DFT results

- Co$_3$Ga$_4$ intermetallic (R-3m, no. 166), (0001)-oriented surface, 19.2 Å film: PET-OMat-S (machine-learned potential) surface energy 1.3 J/m2
- lanthanum nickel germanide (La$_3$Ni$_3$Ge$_2$) (Cmcm, no. 63), (010)-oriented surface, 10.3 Å film: r2SCAN+rVV10 surface energy 1.0 J/m2
- Y3PdAg2 (P4/mmm), (110) surface, 7.5 Å film: PBEsol surface energy 1.1 J/m2
- YRhBi$_2$ intermetallic (P4/nmm, no. 129), (100)-oriented surface, 9.0 Å film: r2SCAN+SOC surface energy 0.6 J/m2
- RhNi intermetallic (I4$_1$/amd, no. 141), (100)-oriented surface, 3.6 Å film: r²SCAN (remark: doubtful: it includes the strain energy of another functional's geometry) surface energy 2.3 J/m2
- Cu2HgGeSSe3 (Cm), (010) surface, 4.0 Å film: r2SCAN+D3(BJ)-ATM+SOC (remark: doubtful: it includes the strain energy of another functional's geometry) surface energy 0.5 J/m2
- Zr2Ni2GaSb (I-42d), (110) surface, 10.5 Å film: r2SCAN+rVV10 surface energy 2.2 J/m2
- PtAgCu$_5$Al intermetallic (R3m, no. 160), (11-20)-oriented surface, 8.3 Å film: PBEsol surface energy 1.5 J/m2
- calcium lanthanum silicide (CaLaSi$_2$) (Cmcm, no. 63), (001)-oriented surface, 6.6 Å film: BLYP (remark: doubtful: it includes the strain energy of another functional's geometry) surface energy 0.7 J/m2
- TaCu2Al (P4/mmm), (110) surface, 10.1 Å film: WC (remark: doubtful: it includes the strain energy of another functional's geometry) surface energy 2.0 J/m2
- LaAuZn2Ge (I4mm), (100) surface, 6.3 Å film: PET-OMat-S (machine-learned potential) (remark: doubtful: the cell's symmetry or starting geometry may have kept it from a lower structure) surface energy 1.0 J/m2
- barium yttrium nickel oxide (BaY$_2$NiO$_5$) (Immm, no. 71), (100)-oriented surface, 7.5 Å film: MACE-MPA-0 (machine-learned potential) (remark: not the ground state) surface energy 1.2 J/m2
- Sc$_3$Pt$_4$In intermetallic (R-3m, no. 166), (10-10)-oriented surface, 5.3 Å film: r²SCAN surface energy 1.4 J/m2
- Y3Sc2 (R-3m), (11-20) surface, 6.8 Å film: WC (remark: doubtful: it includes the strain energy of another functional's geometry) surface energy 1.3 J/m2
- palladium germanide (Pd$_2$Ge$_3$) (Pnma, no. 62), (100)-oriented surface, 8.4 Å film: PBEsol surface energy 1.6 J/m2
- LaRuSn intermetallic (C2/m, no. 12), (001)-oriented surface, 5.0 Å film: PBEsol surface energy 0.8 J/m2
- MoIr$_3$ intermetallic (P6$_3$/mmc, no. 194), (0001)-oriented surface, 4.4 Å film: PET-OMAD-S (machine-learned potential) surface energy 2.6 J/m2
- ScCr2Ga4 (I4/mmm), (101) surface, 3.9 Å film: PBEsol surface energy 1.4 J/m2
- niobium vanadium gallium carbide (Nb$_3$VGa$_2$C$_2$) (P3m1, no. 156), (11-20)-oriented surface, 6.1 Å film: r2SCAN+D3(BJ) (remark: doubtful: it includes the strain energy of another functional's geometry) surface energy 2.9 J/m2
- PdNi4S8 (F-43m), (001) surface, 14.2 Å film: PET-OMat-S (machine-learned potential) surface energy 0.3 J/m2
- HfNb11 (Cmmm), (010) surface, 7.0 Å film: PET-MAD-S 1.6 (machine-learned potential) surface energy 2.2 J/m2
- magnesium platinum gallium germanide (Mg$_4$Pt$_2$GaGe) (P-6m2, no. 187), (11-20)-oriented surface, 8.7 Å film: SevenNet-0 (machine-learned potential) surface energy 0.8 J/m2
- MgCdSeTe(010) slab (Cc, no. 9), 8.8 Å film: LDA (remark: doubtful: it includes the strain energy of another functional's geometry) surface energy 0.4 J/m2
- tungsten nickel silicide (WNiSi) (Pnma, no. 62), (001)-oriented surface, 6.9 Å film: HSE06 (remark: doubtful: it includes the strain energy of another functional's geometry) surface energy 2.9 J/m2